Compound & Space group & Method & Remark & Formation energy [eV/atom] & experimental value \\
\hline
Re4Se5S3 & Cm & LDA & doubtful: it includes the strain energy of another functional's geometry & -0.33 & - \\
Sn$_2$PbSeTe$_2$ & P3m1, trigonal & PET-OMat-S (machine-learned potential) & - & -0.38 & - \\
CdPtF$_6$ & R$\bar{3}$m, rhombohedral & PBE+D3(BJ) & - & -1.55 & - \\
ordered GeSe$_{0.25}$S$_{0.75}$ & Pm$\bar{3}$m, cubic & PET-OMat-S (machine-learned potential) & - & -0.19 & - \\
cuprostibite (Cu$_2$Sb) & - & r2SCAN+rVV10 & doubtful: it includes the strain energy of another functional's geometry & 0.02 & formation enthalpy -12.6 kJ/mol (γ) \\
SrOs4Sb12 & Im-3 & PET-OMAD-S (machine-learned potential) & - & -0.14 & - \\
SrTaP2Br & Ima2 & GGA-PBEsol & - & -0.87 & - \\
ordered NaTa$_{0.5}$Nb$_{0.5}$O$_3$ & Pmm2, orthorhombic & GGA-PBEsol & - & -2.65 & - \\
CoCu & I4$_1$/amd, tetragonal & r²SCAN & doubtful: it includes the strain energy of another functional's geometry & 0.15 & - \\
SnReSe$_4$ & P3m1, trigonal & GGA-PBE & doubtful: it includes the strain energy of another functional's geometry & -0.05 & - \\
PdCuSnBi & P3m1 & WC & doubtful: it includes the strain energy of another functional's geometry & -0.21 & - \\
YTiO$_3$ & P6$_3$/mmc, hexagonal & GGA-PBE & - & -3.20 & - \\